crystal & symmetry & system & theory & remark & result \\
\hline
zirconium chromium germanide (ZrCr6Ge6) & P6/mmm, no. 191 & - & OFR2 & - & density of states within about 0.4 eV of the Fermi level 0.805 states/eV per atom \\
HfCrRuAl & F-43m & (110) surface, 19.8 Å film & mBEEF & - & magnetic moment 0.8 μB per atom \\
α-GaBr2 & - & (001) surface plane, d_slab = 15.0 Å & SOGGA & - & electron affinity 3.5 eV \\
ordered PbS0.5Se0.5 & I41/amd, no. 141 & (110) surface plane, d_slab = 4.2 Å & r²SCAN & - & electron affinity 3.0 eV \\
MgLaNi4 intermetallic & F-43m, no. 216 & Li_{Mg}, substituted fraction x = 1/4 & GGA-PBEsol & - & density of states within about 0.4 eV of the Fermi level 0.796 states/eV per atom \\
ScPd2AgGa2 & P-3m1 & neutral Pd-on-Ga antisite, 36-atom cell & rev-vdW-DF2 & - & density of states within about 0.4 eV of the Fermi level 0.449 states/eV per atom \\
FeAg6Cu2 intermetallic & Fmmm, no. 69 & - & MACE-MPA-0 (machine-learned potential) & - & volume 16 Å³ per atom \\
HfTiAuCu intermetallic & P4mm, no. 99 & (110) surface plane, d_slab = 6.9 Å & GGA-PBEsol & - & density of states within about 0.2 eV of the Fermi level 0.853 states/eV per atom \\
CoAgCu5 intermetallic & R3m, no. 160 & (11-20) surface plane, d_slab = 5.2 Å & r²SCAN & - & work function 4.3 eV \\
yttrium silver aluminum germanide (Y3AgAl3Ge2) & P-62m, no. 189 & - & GGA-PBEsol & - & calculated band gap 0.0 eV \\
TaTi4Tl3 intermetallic & Cmmm, no. 65 & - & PET-OMat-S (machine-learned potential) & - & shear modulus (Hill average) 39.20 GPa; Young's modulus (Hill average) 105.4 GPa; highest zone-centre vibration of the computed cell 242.7 cm⁻¹; Poisson's ratio (Hill average) 0.345; longitudinal speed of sound in a polycrystal 3.933 km/s; transverse speed of sound in a polycrystal 1.914 km/s \\
rubidium arsenide (Rb2As3) & Fmmm, no. 69 & neutral V_{Rb} (10-fold site), 30-atom simulation cell, As-rich chemical potentials & HSE & doubtful: it includes the strain energy of another functional's geometry & formation energy 0.9 eV \\
lithium iron titanium oxide (LiFeTi2O6) & R3, no. 146 & Cd_{Li}, substituted fraction x = 1/4 & r2SCAN+rVV10 & not the ground state & net spin moment of the cell 19 μB; largest spin moment on one atom 3.993 μB \\
ZnHgSeTe & P3m1, no. 156 & - & Stillinger-Weber (force field) & - & elastic constant C44 18.54 GPa; Poisson's ratio (Hill average) 0.339; longitudinal speed of sound in a polycrystal 3.349 km/s; transverse speed of sound in a polycrystal 1.653 km/s; elastic Debye temperature 181.9 K \\
lanthanum palladium antimonide (LaPd2Sb2) & Cmme, no. 67 & Ca_{La}, substituted fraction x = 1/6 & GGA-PBEsol & - & substitution energy 1.0 eV \\
cobalt rhenium oxide (CoRe2O8) & P-3m1, no. 164 & two-dimensional (2D) nanosheet, 1 monolayer & rev-vdW-DF2 & - & cleavage energy 0.4 J/m² \\
CuInGa3 intermetallic & P21/m, no. 11 & (010) surface plane, d_slab = 7.8 Å & GGA-PBEsol & - & work function 4.3 eV \\
RhCoNi4Al6 intermetallic & Pmm2, no. 25 & neutral V_{Ni} (site 4 of 4), 24-atom supercell & GGA-PBEsol & doubtful & net spin moment of the cell 0.645 μB \\
ordered ScTe0.5S0.5 & P63/mmc, no. 194 & (11-20) surface plane, d_slab = 3.8 Å & HISS & - & calculated band gap 0.0 eV \\
Mg3RhGa2 intermetallic & Immm, no. 71 & (010) surface plane, d_slab = 8.8 Å & WC & - & work function 3.8 eV \\
BaPd3Ga4 intermetallic & P4/mmm, no. 123 & - & GGA-PBEsol & - & bulk modulus 85 GPa \\
Ga7P2As2Sb3 & Cm & Se substituting for Sb (site 1 of 3), 1 in 9 & HSE & doubtful: it includes the strain energy of another functional's geometry & substitution energy -0.1 eV \\
Al4GaPSb4 & Imm2, no. 44 & - & PET-MAD-S 1.6 (machine-learned potential) & - & elastic Debye temperature 295.9 K \\
magnesium scandium nitride (Mg2Sc6N) & Fm-3m, no. 225 & neutral Mg_{Sc}, 36-atom supercell & GGA-PBEsol & - & density of states within about 0.4 eV of the Fermi level 1.090 states/eV per atom \\